1. calcium fluoride (CaF) (P4/nmm, No. 129): r2SCAN+rVV10 mean Bader basin volume (Ca) 25.9 Å³, mean Bader basin volume (F) 14.9 Å³
2. copper zinc palladium fluoride (CuZnPdF₆) (C2/c, No. 15): r2SCAN+U mean Bader basin volume (Cu) 8.8 Å³, mean Bader basin volume (Zn) 8.5 Å³, mean Bader basin volume (Pd) 15.0 Å³, mean Bader basin volume (F) 12.9 Å³
3. Cs6Fe2O5 (C2/m): r2SCAN+U+rVV10 mean Bader basin volume (Cs) 33.8 Å³, mean Bader basin volume (Fe) 17.0 Å³, mean Bader basin volume (O) 17.8 Å³
4. intermetallic Ba₂TlIn (Amm2, No. 38): r2SCAN mean Bader basin volume (Ba) 31.3 Å³, mean Bader basin volume (Tl) 42.8 Å³, mean Bader basin volume (In) 42.6 Å³
5. intermetallic TiV₂W (F4̄3m, No. 216): r2SCAN mean Bader basin volume (Ti) 10.5 Å³, mean Bader basin volume (V) 12.6 Å³, mean Bader basin volume (W) 24.2 Å³
6. CSb₂Sc₂Ti₂ (I4/mmm, No. 139): r2SCAN mean Bader basin volume (Sc) 12.0 Å³, mean Bader basin volume (Ti) 10.8 Å³, mean Bader basin volume (C) 14.2 Å³, mean Bader basin volume (Sb) 35.7 Å³
7. AuIn6Bi2 (P2/m): r2SCAN+rVV10 mean Bader basin volume (Au) 25.7 Å³, mean Bader basin volume (In) 26.0 Å³, mean Bader basin volume (Bi) 37.6 Å³
8. cubic CdSe (F4̄3m, No. 216): r2SCAN+rVV10 mean Bader basin volume (Cd) 22.2 Å³, mean Bader basin volume (Se) 34.6 Å³
9. intermetallic AgZn₃ (Cmcm, No. 63): r2SCAN mean Bader basin volume (Ag) 17.5 Å³, mean Bader basin volume (Zn) 14.0 Å³
10. intermetallic MgPd₅In₂ (I4/mmm, No. 139): r2SCAN mean Bader basin volume (Mg) 5.7 Å³, mean Bader basin volume (Pd) 18.8 Å³, mean Bader basin volume (In) 15.7 Å³
11. intermetallic Ti₂Al₃ (P4/m, No. 83): r2SCAN mean Bader basin volume (Ti) 12.7 Å³, mean Bader basin volume (Al) 18.0 Å³
12. BaCaCu2As2 (P-3m1): r2SCAN mean Bader basin volume (Ba) 26.6 Å³, mean Bader basin volume (Ca) 13.6 Å³, mean Bader basin volume (Cu) 17.7 Å³, mean Bader basin volume (As) 29.1 Å³
13. Rb2NaAgSe2 (Ibam): r2SCAN+rVV10 mean Bader basin volume (Rb) 29.5 Å³, mean Bader basin volume (Na) 9.6 Å³, mean Bader basin volume (Ag) 22.1 Å³, mean Bader basin volume (Se) 40.8 Å³
14. Y2HfZn6 (P6/mmm): r2SCAN mean Bader basin volume (Y) 15.8 Å³, mean Bader basin volume (Hf) 17.1 Å³, mean Bader basin volume (Zn) 19.8 Å³
15. C₁₀H₁₅Cl₂CrO (P1̄, No. 2): r2SCAN+rVV10 mean Bader basin volume (Cr) 8.3 Å³, mean Bader basin volume (H) 6.5 Å³, mean Bader basin volume (C) 9.4 Å³, mean Bader basin volume (O) 16.9 Å³, mean Bader basin volume (Cl) 30.8 Å³
16. yttrium cobalt oxide (Y₅Co₂O₁₂) (P1, No. 1): r2SCAN+U mean Bader basin volume (Y) 12.3 Å³, mean Bader basin volume (Co) 6.6 Å³, mean Bader basin volume (O) 13.5 Å³